Se_S–V_S complex with both defects in the same S plane of free-standing monolayer 2H-MoS2 was studied in dielectric-dependent range-separated hybrid r2SCAN (remark: such values missed their lab check), where its transition level ε(0/1−) measured from the VBM equals 2.05 eV, its transition level ε(0/1−) measured down from the CBM equals 0.71 eV and its position of the 0/-1 defect transition level relative to E_vac equals -4.61 eV.
Within DD-RSH-CAM, Mg_{i} in ordered In0.25Al0.75As (P-43m) (ordered phase of the alloy) (remark: a lower state may be missing; the guest may have taken a host atom's site; this method missed its lab check) is found to have a transition level ε(2+/0) measured from the VBM of 1.72 eV and a transition level ε(2+/0) measured down from the CBM of 0.53 eV.
the first transition state in the aqueous cleavage of the Si-P bond of SiH2(OH)-PH2 (a cluster model of phosphorus-doped silicon) by water (helped by NH3) (3 further explicit waters, etchant at 1 mol/L, associative path; at this point: Si-O forms and H transfer) was studied in B3LYP-D4/C-PCM, where its Si-P bond distance (bond to the leaving group) equals 2.287 Å, its abs(ν_imag) equals 652 cm^-1, its incipient Si–O bond length equals 1.998 Å and its angle between the forming bond and the leaving-group bond equals 88 °.
Vacancy-mediated migration of iridium in hafnium(III) nitride (Fm-3m) (occupying the Hf lattice site, associated with a missing Hf atom) was studied in RPBE on r2SCAN geometries (remark: the same calculation in r2SCAN missed its lab check), where its activation energy of diffusion at a fixed vacancy concentration equals 2.49 eV.
Within harmonic transition-state theory on r2SCAN+rVV10//rev-vdW-DF2, the reaction CCCHCC* → CCHCC* + C* on Al/Cu-terminated θ-CuAl2(101) (remark: the same calculation in rev-vdW-DF2 missed its lab check on barriers; the surface itself rearranges; the saddle has no imaginary mode on a rigid slab; the barrier may be too low, as DFT didn't follow the whole path) is found to have a log₁₀(k_−1/s⁻¹), reverse step, per site with θ = 1 for each reacting adsorbate, T = 300 °C of 5.5.
Within r2SCAN on r2SCAN+rVV10 geometries, a Si atom (bonded to 3 H and N) of intact adsorbed SiH3(NMe2) on bare Al(111) (coverage 0.91 per nm²) is found to have a Bader charge on Si in the ground state of 2.69 e, a Si Bader charge (core-hole state, incl. hole charge) of 1.74 e and an extra electrons in the adsorbate's Bader volumes with the core hole relative to the ground state (overestimate of charge transfer) of 0.61.
Within HSE06, a nearest-neighbor Ga_{Al}–V_{N} pair in aluminium nitride (charge +2, spin 1/2, about Cs symmetry, nucleus: Al with 4 N at 1.87 to 1.91 Å, 3.02 Å from the atom with the most spin, mean of 2 alike) is found to have an integrated spin magnetization in the atom's Voronoi volume of 0.004 electrons, a PAW-sphere s spin population of the atom of 0.001 electrons, an integrated p spin density inside the atomic PAW sphere of 0.001 electrons and a d contribution to the site's PAW-sphere spin magnetisation of 0.001 electrons.
Sb_{i} in tungsten hemicarbide (P-31m) was studied in r²SCAN, where its q_Bader(Sb) equals 0.18 e, its magnetic moment on the Sb atom equals 0 μB, its relaxation volume ΔV_rel equals 21.1 Å3, its closest Sb-C contact equals 2.40 Å and its closest Sb-W contact equals 2.58 Å.
Ru_{Zr} in monoclinic zirconium(IV) oxide (charge +1, spin 3/2, about C1 symmetry, nucleus: Zr with 7 O at 2.05 to 2.33 Å, 3.37 Å from the atom with the most spin) was studied in PBEsol on HSE06 geometries (remark: hardly checked against measurements for such a metal; the isotropic part lacks core polarization), where its Zr-91 spin-dipolar hyperfine constant A_dip (A∥ = A_iso + 2A_dip) equals -0.74 MHz.
Ir(acac)(CO)2(ads) → Ir(acac)(CO)(ads) + CO(ads) on Ir(111) at a precoverage of 7.4 O nm⁻² (1.61 nm² cell, acac: acetylacetonate) was studied in harmonic transition-state theory on r2SCAN+rVV10//rev-vdW-DF2 (remark: the same calculation in rev-vdW-DF2 missed its lab check on clean surfaces' barriers; may be too fast, as any rise to the separated fragments isn't counted), where its log10 k_fwd (s⁻¹) at 200 °C equals 6.5, its log10 k_fwd (s⁻¹) at 300 °C equals 7.6, its log10 k_fwd (s⁻¹) at 400 °C equals 8.4 and its log10 of the probability of reaction per impinging gas molecule at 300 °C, provided the layer does not block it equals 0.0.
Within PBE0-D3(BJ)//ωB97X-D3(BJ), the vapor-phase oxidative addition (OA) step Ru(CH2CHCH2)2 + H2O → RuH(CH2CHCH2)2(OH) (remark: the same calculation in ωB97M-V missed its lab check on activation energies) is found to have an activation enthalpy at 298 K relative to the separated reactants on the singlet surface of 30.9 kJ mol⁻¹.
Within transition-state theory on r2SCAN+rVV10, the reaction B-O-H* + GaMe3 → B-O-GaMe2* + CH4 (next cycle's ligand exchange; following O-H* + BCl3 → O-BCl2* + HCl and then O-BCl2* + H2O → O-BCl(OH)* + HCl and then O-BCl(OH)* + H2O → O-B(OH)2* + HCl; the grafted B is bonded to one O of the surface) on hydroxylated α-cristobalite SiO2(101) (single silanols, 4.9 OH/nm²) (1.63 nm² supercell) (remark: this method missed its lab check on barriers) is found to have a log10(k/s⁻¹) from the adsorbed state at 300 °C of 5.3 and a log10(k/s⁻¹) from the adsorbed state at 400 °C of 6.4.
The band of the skeletal bend at CH bonded to two C and Hf (mixed with the bend of CH bonded to two C and Hf; skeletal bend at Hf bonded to 10 C, Cl and O; the higher in wavenumber of 2 such; 4 modes per cell) at the reacting site after the step O-H* + HfCp2Cl2 → O-Hf(C5H5)2Cl* + HCl on hydroxylated monoclinic HfO2(-111), with 2.3 terminal OH and 2.3 bridging OH per nm² (1.3 nm² cell) was studied in GGA-PBEsol (remark: not checked against measurements; the product may have lower forms), where its absolute IR intensity A per cell (E-field perpendicular to the surface) equals 0.3 km/mol.
Within rev-vdW-DF2, an ordered monolayer of the sulfonic acid C4H10O3S (R-SO3H → RSO3* + H*, R = butyl, H* on a surface anion) on clean rutile TiO2(110) (3.49 molecules/nm², 2 per cell) (remark: sensitive to the slab's thickness) is found to have a number of gauche defects in the tails of 0 per cell, an average number of bonds anchoring the adsorbate to the surface of 1.5 per molecule and a mean molecule–substrate oxygen–titanium bond distance of 2.06 Å.
An O atom (bonded to 1 Ga and 2 Zn; 3.39 Å from the defect) at interstitial H (charge -1; as H on metal; nearest metals Zn at 1.6 Å, Zn at 1.7 Å, Zn at 2.8 Å, Zn at 2.8 Å and Ga at 2.9 Å) in amorphous oxide with a metal composition of In:Ga:Zn = 1:3:6 was studied in LAK on r2SCAN geometries (remark: such values missed their lab check; a learned potential made the glass; usually not the lowest form at this charge; includes a lasting rearrangement of the glass), where its ¹⁷O quadrupolar coupling constant C_Q equals 3.62 MHz.
Within DD-PBE0 on HSE06 geometries, interstitial F next to interstitial O in zinc-blende SiGe (F-43m) (an ordered alloy, charge 0, spin 1/2, about Cs symmetry, nucleus: Si with 4 Ge at 2.38 to 2.40 Å, 2.38 Å from the atom with the most spin) (remark: this charge is never the stable one; sensitive to the k-mesh) is found to have an integrated spin magnetization in the atom's Voronoi volume of 0.048 electrons.
Within HSE06, a nearest-neighbor F_{O}–V_{Ga} pair in monoclinic gallium sesquioxide (4 O around the Ga site (mean 1.84 Å) and 3 Ga around the O site (mean 1.91 Å), M = 1 μ_B for charge -1, 0 μ_B for charge -2, charge -2 in its metastable form) is found to have a generalized coordinate change ΔQ, charge states -1/-2 of 2.47 amu^½ Å and a maximum ionic displacement between the -1 and -2 charge states of 0.18 Å.
Within HSE06, Rh_{Hf} in ordered Hf0.5Zr0.5O2 (Pc) (net spin moment: 2 μB for charge +1, 1 μB for charge 0) is found to have a generalized coordinate change ΔQ, charge states +1/0 of 2.83 amu^½ Å and a maximum ionic displacement between the +1 and 0 charge states of 0.24 Å.
A Zn atom (bonded to 4 O; 3.45 Å from the defect) at an O vacancy holding one H (charge -1; as H on metal; the missing O was bonded to 3 In; nearest metals In at 2.1 Å, In at 2.6 Å, In at 2.6 Å, Ga at 2.6 Å and Ga at 3.1 Å) in amorphous oxide with a metal composition of In:Ga:Zn = 2:1:3 was studied in HSE06 on r2SCAN geometries (remark: such values missed their lab check; a learned potential made the glass; the structure isn't a minimum in HSE06; it may ionize in a larger cell; metals trap two of the electrons, and in HSE06 such forms are almost never as stable as charge +1), where its ⁶⁷Zn quadrupole coupling constant (C_Q) equals 25.5 MHz.
Within RPBE, diffusion of the pair of substitutional Cl and a vacancy on Ni sites along the Σ5 (210)[001] symmetric tilt grain boundary in CsCl-type NiAl (remark: not checked against measurements; a lower path may exist) is found to have a migration barrier along [001] of 1.47 eV, a migration barrier along [1-20] of 2.43 eV, a lowest activation energy for migration along the boundary minus that in the bulk of -1.11 eV and a migration barrier in the easiest direction minus the bulk's, plus the segregation energy of -2.64 eV.
Within optB88-vdW//rev-vdW-DF2, the reaction Hf(CH3)Cp2* → HfCp2* + CH3* on Si-terminated HfSi(210) (axes b < c < a) (remark: the same calculation in rev-vdW-DF2 missed its lab check) is found to have an activation energy from the adsorbed reactant of 0.93 eV.
a short-circuited Ti(0001)/Hf0.5Zr0.5O2(001)/Ti(0001) capacitor with a polar Pca2_1 film (8 cation planes thick, ordered alloy, hcp Ti strained to fit the film, abrupt single-domain model, polarization counted from cubic fluorite, polarized from bottom to top, with one O moved from the film's outermost layer into the electrode at the bottom interface, one per 79 Å², neutral cell) was studied in LDA on r2SCAN+rVV10 geometries (remark: the same calculation in r2SCAN+rVV10 missed its lab check; the film became distorted at an interface), where its reaction energy for oxygen transfer from the film into the electrode equals -0.15 eV.
The reaction W-O + H2O → W-OH + H-O of one molecule with one W-O bond in WO3 in non-crystalline form (attack at the W of one WO4 unit, 1.84 Å bond picked for low final-state energy, leaving O shared by 2 W with a bridging angle of 122°) was studied in transition-state theory on r2SCAN+rVV10 (remark: not checked against measurements; a learned potential made the glass; other bonds change too; its cells are open ones, with large voids; no tunnelling or back reaction), where its base-10 logarithm of the ZPE-inclusive rate prefactor in s⁻¹ at 25 °C equals 14.5, its base-10 logarithm of the ZPE-inclusive rate prefactor in s⁻¹ at 400 °C equals 13.3 and its base-10 logarithm of the ZPE-inclusive rate prefactor in s⁻¹ at 900 °C equals 12.9.
Fe (Im-3m) (in shear on (123) along [11-1], other stresses relaxed) was studied in GGA-PBEsol (remark: this method missed its lab check; functionals differ widely for this metal), where its τ_ideal (true shear stress, first peak) equals 11.7 GPa and its ratio of ideal shear strength to shear modulus equals 0.131.
An In atom (bonded to 6 O; 2.62 Å from the defect) at two interstitial H from a split H2 (charge 0; as one H on metal and a hydroxyl; the metals nearest to either H are Zn at 1.7 Å, Zn at 2.0 Å, In at 2.5 Å, In at 2.6 Å and In at 2.6 Å) in amorphous oxide with a metal composition of In:Ga:Zn = 5:1:3 was studied in HSE06 on r2SCAN geometries (remark: such values missed their lab check, which had only other elements; a learned potential made the glass; the sign means little, as η is near 1), where its ¹¹⁵In NMR quadrupolar coupling parameter C_Q equals -198 MHz.
gaseous BCl2(NEtMe) (name: dichloro(ethylmethylamino)borane) was studied in G0W0@ωB97X-D3(BJ)//ωB97X-D3(BJ), where its IE of occupied level 7, numbered from the top with degenerate levels merged equals 13.3 eV, its IE of occupied level 8, numbered from the top with degenerate levels merged equals 13.8 eV, its IE of occupied level 9, numbered from the top with degenerate levels merged equals 14.5 eV, its IE of occupied level 10, numbered from the top with degenerate levels merged equals 14.9 eV, its IE of occupied level 11, numbered from the top with degenerate levels merged equals 15.7 eV and its IE of occupied level 12, numbered from the top with degenerate levels merged equals 16.1 eV.
Within ωB97M-V/C-PCM//B3LYP-D4, H2O2 oxidation of the Si–H bond of the Si model cluster SiH(SiH3)(OH)–H in water (reactants plus 3 explicit H2O, etchant conc. 1 M, multistep oxidative route) (remark: this method missed its lab check; the change with temperature is unreliable) is found to have a lg(k/s⁻¹) per bond from Eyring theory at 80 °C and c(etchant) = 1 mol/L of -7.9.
An O atom (bonded to 1 In, 1 Ga and 2 Zn; 2.97 Å from the defect) at an O vacancy holding one H (charge -1; as H on metal; the missing O was bonded to 1 In, 1 Ga and 1 Zn; nearest metals Zn at 1.5 Å, Ga at 1.8 Å, In at 2.0 Å, Ga at 2.7 Å and Zn at 3.5 Å) in amorphous oxide with a metal composition of In:Ga:Zn = 2:1:1 was studied in r²SCAN (remark: not checked against measurements; a learned potential made the glass; the structure isn't a minimum in HSE06; it may ionize in a larger cell; metals trap two of the electrons, and in HSE06 such forms are almost never as stable as charge +1; without the cell's charged background, about 0.2 eV higher per unit of positive charge; with the core hole its sign may differ), where its initial-state O 1s core-level shift (CLS) from the mean O binding energy in the defect-free film equals 0.28 eV and its initial-state O 1s core-level shift (CLS) from the same atom's binding energy in the pristine structure equals -0.02 eV.
Within RPBE//rev-vdW-DF2, the dissociation of adsorbed CH3OH into adsorbed CH3O and H on Ru(10-15) with 1.8 preadsorbed ethylbenzene molecules per nm² (1.69 nm² cell, PhEt: ethylbenzene) (remark: any barrier to entering the layer is left out) is found to have an apparent activation energy relative to the gas-phase reactant of 0.37 eV.
Within DD-PBE0 on HSE06 geometries, a nearest-neighbor O_{C}–S_{C} pair in 4H-carborundum (4H polytype, charge +1, spin 1/2, on the hexagonal site of C and the hexagonal site of C, about C1 symmetry, nucleus: Si with 1 O at 1.77 Å and 3 C at 1.84 to 1.88 Å, 3.22 Å from the atom with the most spin) (remark: probably depends on the cell's size; sensitive to the k-mesh) is found to have an integrated spin magnetization in the atom's Voronoi volume of 0.012 electrons.
Within LAK on r2SCAN geometries, an In atom (bonded to 5 O; 3.56 Å from the defect) at an O vacancy holding one H (charge -1; as H on metal; the missing O was bonded to 2 In and 2 Zn; nearest metals Zn at 1.8 Å, In at 1.8 Å, Zn at 2.3 Å, In at 2.3 Å and Zn at 3.3 Å) in amorphous In-Zn oxide (In:Zn = 2:1) (remark: such values missed their lab check, which had only other elements; a learned potential made the glass; the structure isn't a minimum in HSE06; it may ionize in a larger cell; metals trap two of the electrons, and in HSE06 such forms are almost never as stable as charge +1) is found to have a ¹¹⁵In NMR quadrupolar coupling parameter C_Q of 210 MHz.
Within DD-PBE0 on HSE06 geometries, a nearest-neighbor Hf_{Al}–V_{O} pair in alpha-aluminum(III) oxide (R-3c) (charge 0, spin 1/2, about C1 symmetry, nucleus: Al with 5 O at 1.88 to 2.02 Å, 2.91 Å from the atom with the most spin) is found to have an aluminum-27 nuclear quadrupole coupling eQV_zz/h of -6.31 MHz and an integrated spin magnetization in the atom's Voronoi volume of 0.102 electrons.